Calculated properties

V3AlN2 (space group P63/mmc) / PBEsol / lowest ω_opt(Γ) (< 0 if imaginary): 74.03 cm⁻¹
AgCu2Sn4 (space group C2/m) / PBEsol (remark: without LO-TO splitting) / highest Γ-point phonon frequency: 166 cm⁻¹
BaSrCdP2 (space group Cmc21) / PBEsol+D3(BJ) (remark: doubtful: it includes the strain energy of another functional's geometry) / enthalpy of formation: -0.94 eV/atom
Cs2PtAs2 (space group Cmcm) / LDA / calculated E_g: 0.66 eV
SrTeSe2 (space group P4mm) / BEEF-vdW / enthalpy of formation: -0.97 eV/atom
Au3Sn (space group Fm-3m) / PET-OMat-S (machine-learned potential) / lowest ω_opt(Γ) (< 0 if imaginary): 68.06 cm⁻¹
Nb2Au (space group I4/mcm) / r2SCAN / density of states within about 0.2 eV of the Fermi energy: 0.888 states/eV per atom
Ca2PdGa3 (space group Fmmm) / r2SCAN / density of states within about 0.4 eV of the Fermi energy: 0.467 states/eV per atom
A7 elemental phosphorus (space group R-3m), +1% uniaxial strain along [1-100] / HSE06+D3(BJ) / density of states within about 0.2 eV of the Fermi energy: 0.101 states/eV per atom
geikielite (MgTiO3) (space group R-3), -1.5% uniaxial strain along [0001] / LDA / calculated minimum direct band gap: 3.624 eV; vs measured: unstrained MgTiO3 (R-3): band gap = 3.7 eV (298 K)
La2FeTe (space group R-3m), on the lattice of La2GaTe / r2SCAN / B_0: 37 GPa
Sr6TaS8 (space group Fm-3m) / r2SCAN / density of states within about 0.4 eV of the Fermi energy: 0.447 states/eV per atom
wurtzite-stannite Ag2HgSnSe4, -1% uniaxial strain along [001] / PBEsol / energy difference ΔE with respect to the unstrained lattice: 0.509 meV atom⁻¹ / longitudinal stress in uniaxial tension (+) or compression (−): -0.582 GPa
C4H4I2ZnN2 (space group C2/c) / MACE-MPA-0 (machine-learned potential) (remark: doubtful: it includes the strain energy of another functional's geometry) / enthalpy of formation: -0.11 eV/atom
disilver carbonate (space group P2_1/m), +2% uniaxial strain along [001] / LDA / calculated E_g: 0.59 eV; vs measured: unstrained Ag2CO3 (monoclinic, P21/m): band gap = 2.5 eV
TeSbCl (space group P3m1) / DD-PBE0 / calculated E_g: 1.48 eV
Pb3Sb2O8 (space group C2/m), +1.5% biaxial strain in the (001) plane / r2SCAN+rVV10 / m_h* (harmonic average over directions): 1.382 m0 / energy difference ΔE with respect to the unstrained lattice: 1.389 meV atom⁻¹ / ⟨σ_∥⟩ (tension positive): 1.074 GPa
Pd3CoPtNi5 (space group Pm) / EAM (force field) / volume: 12.5 A^3/atom
Ag2Cu5 (space group R-3m) / AM05 / density of states within about 0.2 eV of the Fermi energy: 0.290 states/eV per atom
La2Fe4AsPN2 (space group Amm2), spins ferromagnetic / PBEsol / magnetic moment: 0.01 μ_B/atom
Cs4AuH3 (space group Fmmm), Fmm2 order / PET-OMat-S (machine-learned potential) / B_0: 8 GPa
Ag (space group Im-3m), at 2 GPa / MS2 / density of states within about 0.2 eV of the Fermi energy: 0.275 states/eV per atom / Fermi velocity averaged over the Fermi surface: 13.87 10⁵ m/s
MgIrAgIn (space group P-43m) / MACE-MPA-0 (machine-learned potential) / isotropic shear modulus μ (Hill approximation): 29.13 GPa / polycrystalline Young's modulus (Hill): 80.02 GPa / maximum phonon frequency at Γ (simulation cell): 246.4 cm⁻¹ / relative energy vs. F-43m ordering: -5.721 meV atom⁻¹ / Poisson's ratio (Voigt–Reuss–Hill average): 0.373
Co2In2Cu (space group R3m) / PBEsol (remark: doubtful) / magnetic moment: 0.41 μ_B/atom
V4C2AsSe (space group P-6m2) / r2SCAN / density of states within about 0.2 eV of the Fermi energy: 0.650 states/eV per atom
Nb5Pb (space group Cmmm), -0.5% biaxial strain in the (010) plane / HSE06 / volume: 18.5 A^3/atom
C3H3BrN2S3 (space group P2_1/m), -1.5% biaxial strain in the (001) plane / rVV10 / volume: 15.6 A^3/atom
V2WNb2 (space group R-3m) / HSE06 / lowest ω_opt(Γ) (< 0 if imaginary): 138.9 cm⁻¹
TiCr2Ag9 (space group P4/mmm) / PBEsol / volume: 16.6 A^3/atom
RuNiGe2Si2 (space group R-3m) / WC / density of states within about 0.2 eV of the Fermi energy: 0.404 states/eV per atom
ZrS2Br2 (space group C2/m) / rev-vdW-DF2 / m_h* (harmonic average over directions): 2.235 m0
Cd2HfTiO6 (space group R3), +3% uniaxial strain along [0001] / PBEsol / average electron effective mass: 0.68 m0